{"formula": "Bi2CuIrO6", "sg": "No. 2", "xc": "r2SCAN+U", "average Bader charge of Bi [e]": 1.97, "average Bader charge of Cu [e]": 1.10, "average Bader charge of Ir [e]": 1.72, "average Bader charge of O [e]": -1.13}
{"formula": "Li3PmHo2S6", "sg": "No. 12", "xc": "r²SCAN", "average Bader charge of Li [e]": 0.91, "average Bader charge of Pm [e]": 1.94, "average Bader charge of Ho [e]": 1.95, "average Bader charge of S [e]": -1.43}
{"formula": "C12H12CdCl2N2", "sg": "C2/c", "xc": "r2SCAN+rVV10", "average Bader charge of N [e]": -1.33, "average Bader charge of H [e]": 0.06, "average Bader charge of Cd [e]": 1.23, "average Bader charge of C [e]": 0.17, "average Bader charge of Cl [e]": -0.69}
{"formula": "KBi(C2O4)2·5H2O", "sg": "No. 43", "xc": "r2SCAN+rVV10", "average Bader charge of K [e]": 0.89, "average Bader charge of Bi [e]": 2.13, "average Bader charge of H [e]": 0.62, "average Bader charge of C [e]": 1.75, "average Bader charge of O [e]": -1.25}
{"formula": "La2NSe", "sg": "No. 160", "xc": "r²SCAN", "average Bader charge of La [e]": 1.57, "average Bader charge of N [e]": -1.84, "average Bader charge of Se [e]": -1.30}
{"formula": "Cs2Pd4U6S17", "sg": "No. 128", "xc": "r²SCAN", "average Bader charge of Cs [e]": 0.84, "average Bader charge of Pd [e]": 0.26, "average Bader charge of U [e]": 2.12, "average Bader charge of S [e]": -0.91}
{"formula": "BaRhSn2Ge", "sg": "No. 107", "xc": "r²SCAN", "average Bader charge of Ba [e]": 1.23, "average Bader charge of Rh [e]": -0.97, "average Bader charge of Sn [e]": 0.09, "average Bader charge of Ge [e]": -0.45}
{"formula": "Nb5FeRu10B4", "sg": "No. 83", "xc": "r²SCAN", "average Bader charge of Nb [e]": 1.35, "average Bader charge of Fe [e]": 0.50, "average Bader charge of Ru [e]": -0.61, "average Bader charge of B [e]": -0.28}
{"formula": "RbK2LiI4", "sg": "Cmcm", "xc": "r2SCAN+rVV10", "average Bader charge of Rb [e]": 0.85, "average Bader charge of K [e]": 0.82, "average Bader charge of Li [e]": 0.89, "average Bader charge of I [e]": -0.85}
{"formula": "Na9FeMo6O24", "sg": "No. 148", "xc": "r2SCAN+U", "average Bader charge of Na [e]": 0.90, "average Bader charge of Fe [e]": 2.02, "average Bader charge of Mo [e]": 2.74, "average Bader charge of O [e]": -1.11}
{"formula": "Nb6WSn", "sg": "Pm-3", "xc": "r²SCAN", "average Bader charge of Nb [e]": 0.38, "average Bader charge of W [e]": -1.20, "average Bader charge of Sn [e]": -1.06}
{"formula": "ZnVO3", "sg": "No. 2", "xc": "r2SCAN+U", "average Bader charge of Zn [e]": 1.38, "average Bader charge of V [e]": 2.20, "average Bader charge of O [e]": -1.19}
{"formula": "VWMn2", "sg": "No. 123", "xc": "r²SCAN", "average Bader charge of V [e]": 0.66, "average Bader charge of W [e]": -0.14, "average Bader charge of Mn [e]": -0.26}
{"formula": "Ta6CrGa2", "sg": "No. 189", "xc": "r²SCAN", "average Bader charge of Ta [e]": 0.51, "average Bader charge of Cr [e]": -0.86, "average Bader charge of Ga [e]": -1.10}
{"formula": "Cu3AsS", "sg": "No. 11", "xc": "r²SCAN", "average Bader charge of Cu [e]": 0.40, "average Bader charge of As [e]": -0.43, "average Bader charge of S [e]": -0.77}
{"formula": "Na4HF3", "sg": "No. 221", "xc": "r²SCAN", "average Bader charge of Na [e]": 0.87, "average Bader charge of H [e]": -0.79, "average Bader charge of F [e]": -0.90}
{"formula": "La2RhP", "sg": "Amm2", "xc": "r²SCAN", "average Bader charge of La [e]": 1.43, "average Bader charge of Rh [e]": -1.30, "average Bader charge of P [e]": -1.57}
{"formula": "Ba3Mg2In9", "sg": "Immm", "xc": "r²SCAN", "average Bader charge of Ba [e]": 1.16, "average Bader charge of Mg [e]": 1.30, "average Bader charge of In [e]": -0.68}
{"formula": "Lu2ZnO4", "sg": "No. 227", "xc": "r²SCAN", "average Bader charge of Lu [e]": 2.13, "average Bader charge of Zn [e]": 1.34, "average Bader charge of O [e]": -1.40}
{"formula": "SrScNi10", "sg": "No. 47", "xc": "r²SCAN", "average Bader charge of Sr [e]": 1.29, "average Bader charge of Sc [e]": 1.68, "average Bader charge of Ni [e]": -0.30}
{"formula": "Pb2HgCl6", "sg": "Pnnm", "xc": "r2SCAN+rVV10", "average Bader charge of Pb [e]": 1.35, "average Bader charge of Hg [e]": 0.97, "average Bader charge of Cl [e]": -0.61}
{"formula": "Zr5Co19P12", "sg": "No. 189", "xc": "r²SCAN", "average Bader charge of Zr [e]": 1.75, "average Bader charge of Co [e]": 0.03, "average Bader charge of P [e]": -0.77}
{"formula": "InAl4Te7", "sg": "No. 31", "xc": "r2SCAN+rVV10", "average Bader charge of In [e]": 0.65, "average Bader charge of Al [e]": 1.98, "average Bader charge of Te [e]": -1.23}
{"formula": "PuPdGa", "sg": "No. 194", "xc": "r²SCAN", "average Bader charge of Pu [e]": 1.26, "average Bader charge of Pd [e]": -1.07, "average Bader charge of Ga [e]": -0.19}
{"formula": "In(SO4)(OH)", "sg": "No. 15", "xc": "r²SCAN", "average Bader charge of In [e]": 2.15, "average Bader charge of H [e]": 0.63, "average Bader charge of S [e]": 4.13, "average Bader charge of O [e]": -1.38}
{"formula": "CaCu3Ga2Sb2O12", "sg": "No. 201", "xc": "r2SCAN+U", "average Bader charge of Ca [e]": 1.61, "average Bader charge of Cu [e]": 1.22, "average Bader charge of Ga [e]": 2.05, "average Bader charge of Sb [e]": 3.08, "average Bader charge of O [e]": -1.29}
{"formula": "Sc2Ti3Si4", "sg": "No. 14", "xc": "r²SCAN", "average Bader charge of Sc [e]": 1.51, "average Bader charge of Ti [e]": 1.20, "average Bader charge of Si [e]": -1.65}
{"formula": "SrV(PO4)2", "sg": "No. 12", "xc": "r2SCAN+U", "average Bader charge of Sr [e]": 1.73, "average Bader charge of V [e]": 2.33, "average Bader charge of P [e]": 3.89, "average Bader charge of O [e]": -1.48}
{"formula": "Ba2Cu2F7", "sg": "P-1", "xc": "r2SCAN+U", "average Bader charge of Ba [e]": 1.73, "average Bader charge of Cu [e]": 1.08, "average Bader charge of F [e]": -0.80}
{"formula": "Ho2(CO3)3", "sg": "I213", "xc": "r²SCAN", "average Bader charge of Ho [e]": 2.31, "average Bader charge of C [e]": 2.39, "average Bader charge of O [e]": -1.31}
{"formula": "CaRh2Al9", "sg": "No. 141", "xc": "r²SCAN", "average Bader charge of Ca [e]": 1.36, "average Bader charge of Rh [e]": -4.35, "average Bader charge of Al [e]": 0.82}
{"formula": "Ca2CuIn8", "sg": "No. 123", "xc": "r²SCAN", "average Bader charge of Ca [e]": 1.29, "average Bader charge of Cu [e]": -0.38, "average Bader charge of In [e]": -0.27}